DFT-r2SCAN predicts that Ir7Sn intermetallic [#225] (at the lattice parameters of Pt7Sn) has an average nearest-neighbor distance ⟨d_NN⟩ of 2.819 Å and an average distance from the Ir site to its 12 nearest neighbors of 2.819 Å.